Computed values

Within DFT (r2SCAN), a Ga atom (bonded to 4 O; 3.30 Å from the defect) at an O vacancy (charge +2; the missing O was bonded to 1 In and 2 Ga; nearest metals Ga at 2.1 Å, Ga at 2.3 Å, In at 2.4 Å, Ga at 3.1 Å and Ga at 3.2 Å) in amorphous ternary oxide containing indium and gallium in a mole ratio of 1 to 5 (remark: not checked against measurements; a learned potential made the glass; includes a lasting rearrangement of the glass; without the cell's charged background, about 0.2 eV higher per unit of positive charge; with the core hole its sign may differ) is found to have a Ga 1s BE shift (initial state only) vs. mean Ga BE of the defect-free film of -0.25 eV and an initial-state Ga 1s core-level binding energy shift relative to the same atom in the defect-free structure of 0.19 eV. A Ga atom (bonded to 4 O; 2.73 Å from the defect) at an O vacancy with one H 3.9 Å away (charge +1; as H on metal; the missing O was bonded to 3 Ga; the metals nearest to the vacant site are Ga at 1.8 Å, Ga at 2.1 Å, Ga at 2.4 Å, Ga at 2.9 Å and Ga at 3.2 Å) in amorphous Ga-Zn oxide (Ga:Zn = 5:1) was studied in DFT (r2SCAN) (remark: not checked against measurements; a learned potential made the glass; without the cell's charged background, about 0.2 eV higher per unit of positive charge; with the core hole its sign may differ), where its Ga 1s BE shift (initial state only) vs. mean Ga BE of the defect-free film equals 0.20 eV and its initial-state Ga 1s core-level binding energy shift relative to the same atom in the defect-free structure equals 0.14 eV. Within DFT (r2SCAN), a Ga atom (bonded to 4 O; 3.39 Å from the defect) at an O vacancy (charge +2; the missing O was bonded to 1 In and 2 Ga; nearest metals Ga at 2.6 Å, In at 2.6 Å, Ga at 2.8 Å, Ga at 3.0 Å and Ga at 3.2 Å) in amorphous 1:4:1 indium-gallium-zinc oxide (remark: not checked against measurements; a learned potential made the glass; without the cell's charged background, about 0.2 eV higher per unit of positive charge; with the core hole its sign may differ) is found to have a Ga 1s BE shift (initial state only) vs. mean Ga BE of the defect-free film of -0.30 eV and an initial-state Ga 1s core-level binding energy shift relative to the same atom in the defect-free structure of 0.22 eV.